DFT results

[PBEsol0] Au1 K1 S1 in Cmcm, -2.4% uniaxial strain along [001]: theoretical lowest direct bandgap = 3.493 eV
[SCAN] Cd1 F3 Rb1 in Pm-3m, on the lattice of CsCdF3: average electron effective mass = 0.44 mₑ